DD-PBE0 on HSE06 geometries gives the $\mathrm{K_{Ga}}$ defect in β-gallia (charge -1, spin 1/2, on the Ga site with 6 O at a mean 2.00 Å, about C1 symmetry, nucleus: O with 3 Ga at 1.85 to 1.97 Å, 2.5 Å from the atom with the most spin) (remark: this charge is never the stable one) an isotropic hyperfine interaction with the oxygen-17 nucleus of -33.6 MHz, an electron–nuclear dipolar coupling constant T for ¹⁷O (A∥ = A$_{iso}$ + 2T) of -19.8 MHz, a ¹⁷O NQCC of 3.45 MHz and a spin-up minus spin-down electron count in the atom's Voronoi cell of 0.112 electrons.

DFT-HSE06 gives the $\mathrm{Hf_{In}}$ defect in indium(III) phosphide (in its lowest form at each charge) a variation in defect formation energy with Fermi level at the top of the valence band, charge state +1, isotropic volume change of -1.5% of 16 meV, a variation in defect formation energy with Fermi level at the top of the valence band, charge state +1, isotropic volume change of +1.5% of -14 meV, a formation enthalpy change of the defect in charge state +1 with -2% equibiaxial strain in the (001) plane, Fermi energy at the valence-band edge of 84 meV, a formation enthalpy change of the defect in charge state +1 with +2% equibiaxial strain in the (001) plane, Fermi energy at the valence-band edge of 100 meV, a strain-induced shift in formation energy for charge state q = +1 with E$_{F}$ at the valence band maximum, uniaxial stress along [110], ε = -1% of 54 meV and a strain-induced shift in formation energy for charge state q = +1 with E$_{F}$ at the valence band maximum, uniaxial stress along [110], ε = +1% of 26 meV.

DFT-r2SCAN predicts that an O atom (bonded to 2 In and 2 Zn at 2.03 to 2.32 Å) in amorphous In-Ga-Zn-O (In:Ga:Zn = 2:1:3) (defect-free, quenched sample 6) (remark: such values missed their lab check; a learned potential made the glass) has a ¹⁷O C_Q of -2.55 MHz and an asymmetry parameter η of the electric field gradient tensor of 0.83.

DFT-HSE06 predicts that the ($\mathrm{Hf_{La}}$ + $\mathrm{Zr_{La}}$) complex in A-lanthanum(III) oxide (charge +1, spin 1/2, about Cs symmetry, nucleus: La with 7 O at 2.39 to 2.83 Å, 5.09 Å from the atom with the most spin) (remark: this charge is never the stable one; the isotropic part lacks core polarization) has a smallest-magnitude principal value of the ¹³⁹La hyperfine tensor of -6.05 MHz, a principal ¹³⁹La hyperfine coupling of second-largest magnitude of -12.2 MHz and a principal ¹³⁹La hyperfine coupling of largest magnitude of -13.6 MHz.